Simulation summary

| compound | space group | system | functional | remark | result |
|---|---|---|---|---|---|
| clean Cu(111) surface | - | reaction AcOH → C2H3O2* + H* (by C-H scission; AcOH = acetic acid), lateral cell area: 0.88 nm² | r2SCAN+rVV10 | not checked against measurements | reaction energy from the separated reactants to the adsorbed products -0.23 eV |
| Mo(321) with adsorbed CH₂C(C)O | - | - | optB88-vdW//rev-vdW-DF2 | the same calculation in rev-vdW-DF2 missed its lab check | formation energy referenced to gas-phase CH₄, H₂O and H₂ 1.69 eV |
| GaN (P63mc) with Mg on 2.08% of the Ga sites (9.2×10²⁰ cm⁻³) | - | periodic array of neutral dopants, at the undoped r2SCAN lattice, no spin-orbit coupling | HSE06 on r2SCAN geometries | not checked against measurements | EF depth below EV (undoped host in the RBA, same hole density p) 0.138 eV; rigid-band density of states at the Fermi level of the undoped host at the same hole concentration 1e+22 per eV per cm³ |
| 2×1-reconstructed Si(001), otherwise H-terminated | - | reaction GeH4(g) → GeH3* + H* (dissociative adsorption; GeH3 goes to the Ge atom and H to the Si atom) at the two atoms of one dimer (bare Si and bare Ge), 2.36 nm² slab cell | r2SCAN+rVV10 | not checked against measurements | precursor-state adsorption energy before reaction (negative = bound) -0.39 eV; product energy referenced to the separated reactants -2.26 eV |
| lutetium silicide (LuSi) | Cmcm, #63 | interstitial oxygen (Oᵢ) | PBEsol + defect scattering theory | not checked against measurements | orientationally averaged specific residual resistivity (dilute limit) 27.3 μΩ cm per at.% |
| low-density a-InGaZnO₄ (ρ = 5.53 g/cm³) | - | O atom (bonded to 2 Ga and 1 Zn; 2.81 Å from the defect) at interstitial H (charge -1; as H on metal; nearest metals Zn at 1.8 Å, In at 1.9 Å, Ga at 2.6 Å, Zn at 2.7 Å and Ga at 3.4 Å) | LAK on r2SCAN geometries | such values missed their lab check; a learned potential made the glass; usually not the lowest form at this charge | ¹⁷O quadrupolar coupling constant C_Q 3.98 MHz |
| the gas-phase dissociative electron attachment e⁻ + GaH(NEtMe) → GaH + NEtMe⁻ | - | - | PBE0-D3(BJ)//ωB97X-D3(BJ) | not checked against measurements | thermodynamic threshold (T = 0 K) 1.11 eV |
| α-quartz SiO₂ | - | osmium dopant on a silicon site (Os_{Si}), total spin moment of 3 μB in the -1 charge state and 2 μB in the -2 charge state, with a metastable structure in the -2 charge state | DD-r2SCAN | - | offset ΔQ of the potential energy curve minima for charge states -1 and -2 2.08 amu^½ Å; maximum atomic displacement between charge states -1 and -2 0.18 Å |
| bare monoclinic HfO₂(001) substrate | - | ordered monolayer of the phosphonic acid C11H25O3P (R-PO(OH)2 → RPO3H* + H*, R = undecyl, H* on a surface anion) | optB88-vdW on rev-vdW-DF2 geometries | this kind of calculation missed its lab check; at one density or more, includes a rearrangement of the surface; at one density or more, protons moved, so the layer isn't quite the equation's product | surface coverage giving the lowest energy per molecule, out of 2.53 and 3.79 2.53 molecules/nm² |
| gas-phase ligand exchange CoCp(CO)2 + AlH3 → CoH(CO)2 + AlH2Cp | - | - | ωB97M-V//ωB97X-D3(BJ) | not checked against measurements | heat of reaction ΔH at 298 K 111.9 kJ mol⁻¹; ΔG_rxn (100 °C, 1 bar) 87.5 kJ mol⁻¹; ΔG_rxn (200 °C, 1 bar) 80.6 kJ mol⁻¹; ΔG_rxn (300 °C, 1 bar) 73.5 kJ mol⁻¹; ΔG_rxn (400 °C, 1 bar) 66.3 kJ mol⁻¹ |
| isolated neutral Kr–Ag atom pair | - | lowest state found, E_int/Vnn, with Vnn the nuclear repulsion energy | scalar-relativistic r2SCAN | not checked against measurements | screening function at r = 0.3 Å 0.125; screening function at r = 0.35 Å 0.0991; screening function at r = 0.4 Å 0.0804; screening function at r = 0.45 Å 0.0637; screening function at r = 0.5 Å 0.0509; screening function at r = 0.6 Å 0.0342 |
| clean Ru(0001) surface | - | (cyclopentadienyl)tris(dimethylamido)hafnium adsorbed on a full inhibitor layer of benzenethiol (bound by PhSH → C6H5* + S* + ½ H2; 1.9 per nm²), less one molecule per cell,, lateral cell area: 1.57 nm² | transition-state theory on r2SCAN+rVV10 | not checked against measurements; with estimated vibrations | Arrhenius Ea for molecular desorption at 250 °C 2.28 eV; log10 of the frequency factor for molecular desorption in s⁻¹ at 250 °C 23.9; log10 of the rate coefficient for molecular desorption in s⁻¹ at 150 °C -3.3; log10 of the rate coefficient for molecular desorption in s⁻¹ at 250 °C 1.9; log10 of the rate coefficient for molecular desorption in s⁻¹ at 350 °C 5.4 |
| non-crystalline In-Ga oxide of metal composition In:Ga = 1:5 | - | O atom (neighbours Ga at 1.84 Å (which has 4 O), Ga at 1.85 Å (4 O), Ga at 1.96 Å (5 O); H at 2.12 Å; 2.12 Å from the defect) at interstitial H (charge 0; as unbonded H; nearest metals Ga at 2.2 Å, Ga at 2.9 Å, Ga at 3.0 Å, Ga at 3.1 Å and Ga at 3.1 Å) | LAK on r2SCAN geometries | a learned potential made the glass; this form is never the stable one in HSE06 | l = 0 component of the spin population in the atom's PAW augmentation sphere 0.007 electrons; p-orbital spin population in the atom's PAW sphere 0.091 electrons |
| GaF₃(011̄2) (5-fold-coordinated site) | - | ligand transfer F* + SiHCl(CH3)2 → Cl* + SiHF(CH3)2, which hands Cl to a top Ga atom (originally bonded to 5 F), lateral cell area of 2.01 nm² | transition-state theory on ωB97M-V//r2SCAN+rVV10 | r2SCAN+rVV10 missed its lab check on barriers | log10(rate/s⁻¹) per free site, from the gas at 1 Torr and 350 °C 4.6; log10(k/s⁻¹) from the adsorbed state at 150 °C 6.4; log10(k/s⁻¹) from the adsorbed state at 250 °C 7.5; log10(k/s⁻¹) from the adsorbed state at 350 °C 8.2 |
| C11b MoSi₂ bicrystal with Mn-for-Mo substitution at its (112)[11̄0] symmetric tilt boundary | - | solute coverage 1.22 atoms/nm² | r2SCAN + Landauer transport | this method missed its lab check on pure metals' clean boundaries; the functionals differ widely on the added resistance; what a magnetic solute adds depends strongly on the functional; the functionals differ on the solute's moment; may not be converged; sensitive to the cell, as the crystal has few channels | excess specific resistance relative to the clean boundary 3 fΩ m²; area-normalized resistance 17.8 fΩ m²; mean electron reflection probability 69.8 %; Landauer conductance per unit cross-sectional area 0.03918 ×10¹⁵ S/m² |
| gaseous SiH3Br | - | name: bromosilane | ωB97X-D3(BJ) | - | zero-point energy 0.710 eV; min. harmonic vib. freq. 442 cm-1; maximum harmonic vibrational wavenumber 2288 cm-1 |
| Mo2GaC MAX phase | P63/mmc | r2SCAN structure | LAK + Boltzmann transport with a constant mean free path | not checked against measurements | transverse orbital magnetoresistance ratio averaged over three axes for field times mean free path of 100 T nm 0.67 %; transverse orbital magnetoresistance ratio averaged over three axes for field times mean free path of 1000 T nm 24 %; orbital Δρ/ρ (B ∥ I, three-axis average, Bℓ = 100 T nm) 0.21 %; orbital Δρ/ρ (B ∥ I, three-axis average, Bℓ = 1000 T nm) 5.2 % |
| an O vacancy near the interface of Al2O3 on cation-terminated In0.5Ga0.5As(001) | - | 0.1 Å into the In0.5Ga0.5As from interface 1, the upper cation-terminated (001) face of In0.5Ga0.5As against Al2O3, total charge 0, reaction: the O vacancy + H2 → 2 H on its cations | r2SCAN+rVV10 | one path at one site in one model; an end point may not be fully relaxed; not checked against measurements | activation energy of the forward reaction 1.98 eV |
| electron-impact ion-pair formation from gas-phase SOBr giving SBr⁺ and O⁻ | - | - | B2GP-PLYP-D3(BJ)//ωB97X-D3(BJ) | not checked against measurements | thermodynamic threshold (T = 0 K) 12.50 eV |
| reaction AlH(acac)* → Al(acac)* + H* on Al/Rh-terminated RhAl(110) | - | acac: acetylacetonate | rev-vdW-DF2 | an earlier saddle may be higher | length of the breaking Al-H bond in the transition state 2.58 Å; magnitude of the imaginary frequency at the transition state in the rigid-slab approximation 230 cm-1; Bader charge on the adsorbate in the transition state (net) 0.88 e; ZPVE correction to the forward barrier height -0.05 eV |
| diamond cubic Si | Fd-3m | Ir on Si's site, neutral, 1 unpaired electron | r2SCAN + T-matrix | not checked against measurements; leaves out scattering by the defect's spin or reorientation; rough, as its electronic state depends on the k-points | phonon-scattering resonance frequency f_res 1.9 THz |
| Al(C2H5)(acac) adsorbed on Al-terminated θ-CuAl2(001) | - | acac: acetylacetonate | RPBE//rev-vdW-DF2 | the same calculation in rev-vdW-DF2 missed its lab check | formation energy w.r.t. Al(s) + CH₄(g) + H₂O(g) + H₂(g) 5.76 eV |
| an isolated pair of neutral Si and Sc atoms | - | lowest electronic state found, head-on collision, by centre-of-mass energy | scalar-relativistic r2SCAN | not checked against measurements | distance of closest approach at 1 eV 1.743 Å; distance of closest approach at 3 eV 1.640 Å; distance of closest approach at 10 eV 1.431 Å; distance of closest approach at 30 eV 1.196 Å; distance of closest approach at 100 eV 0.936 Å; distance of closest approach at 300 eV 0.668 Å |
| the reaction SiBr2Cl2* → SiBrCl2* + Br* on Si-terminated TaSi2(10-12) | - | - | optB88-vdW//rev-vdW-DF2 | the same calculation in rev-vdW-DF2 missed its lab check | ETS − EIS, with the adsorbed reactant as initial state 0.41 eV; apparent activation barrier, referenced to the gas-phase reactant -0.18 eV |
| clean W(110) surface | - | reaction Mo(PhEt)2 → C16H19Mo* + H* (by C-H scission; Mo(PhEt)2 = bis(ethylbenzene)molybdenum) at a full inhibitor layer of butanethiol (bound by BuSH → C4H9* + S* + ½ H2; 2.7 per nm²), less one molecule per cell,, lateral cell area: 1.48 nm² | r2SCAN+rVV10 | not checked against measurements; a structure isn't fully relaxed | transition-state level, with the zero of energy at the separated reactants -0.83 eV; increase in TS energy caused by the inhibitor, relative to the uninhibited surface, each at its best site 3.07 eV; reaction energy from the separated reactants to the adsorbed products -1.85 eV |
| extra Li atom in hydrogenated amorphous silicon carbide (SiC:H) with 42% H | - | defect charge +1, energetically preferred site of each cell, arithmetic mean over cells | r²SCAN | this method missed its lab check; the glass is a bond-switching model | d_min(Li–X), X = any neighbouring atom 1.89 Å |
| amorphous oxide with a metal composition of In:Ga:Zn = 1:1:2 | - | O atom (bonded to 2 Ga and 1 Zn; 3.13 Å from the defect) at an O vacancy (charge 0; the missing O was bonded to 2 Ga and 1 Zn; nearest metals Ga at 1.6 Å, Ga at 1.6 Å, Zn at 2.4 Å, Zn at 3.2 Å and Zn at 3.6 Å) | r²SCAN | such values missed their lab check; a learned potential made the glass | ¹⁷O quadrupolar coupling constant C_Q 5.80 MHz; η (EFG) 0.28 |
| gaseous InCl(SMe) | - | name: chloro(methanethiolato)indium | ωB97M-V//ωB97X-D3(BJ) | not checked against measurements | AEA 2.83 eV |
| short-circuited NiSi₂(111)/HfO₂(111)/NiSi₂(111) capacitor with a ferroelectric Pca2_1 film and Si-terminated electrodes | - | 6 cation layers, fluorite (C1) NiSi₂ pseudomorphic to the film, single ferroelectric domain, abrupt junctions, P relative to centrosymmetric cubic fluorite | PBEsol with a finer k-mesh on r2SCAN+rVV10 geometries | the same calculation in HSE06 missed its lab check; the electrode is strained by up to 6.5% | electron barrier Φe at the interface with negative bound polarization charge 1.04 eV; electron injection barrier at the electrode to which the polarization points 1.44 eV; hole Schottky barrier height with polarization pointing away from the interface 3.36 eV; p-type Schottky barrier with polarisation pointing towards the interface 2.96 eV |
| beta-Si3N4 | P63/m | Al on Si's site next to a vacancy of N, charge +1, spin 1/2, on the N site with 3 Si at a mean 1.73 Å, about Cs symmetry, nucleus: Al with 3 N at 1.77 Å, part of the defect, 3.46 Å from the atom with the most spin | DD-PBE0 on HSE06 geometries | this charge is never the stable one; the isotropic part lacks core polarization | a_iso(²⁷Al) 11.6 MHz; axial hyperfine coupling constant b of ²⁷Al with A∥ = a + 2b 3.97 MHz |
| cleavage of the HfF₂–NH₃ bond in gas-phase HfF₂(NH₃) | - | - | B2GP-PLYP-D3(BJ)//ωB97X-D3(BJ) | not checked against measurements; the spin-orbit correction may lower a closed shell slightly too much | 0 K bond dissociation energy 0.92 eV |
| SiCl₂F₂* → SiCl₂F* + F* step on the Ni-terminated δ-Ni₂Si(100) slab (axes b < a < c) | - | - | RPBE//rev-vdW-DF2 | the path may rise further; only an estimate, as no saddle converged; further bonds break past the saddle; the reactant is unbound in this method, so this means little | ETS − EIS, with the adsorbed reactant as initial state 0.18 eV |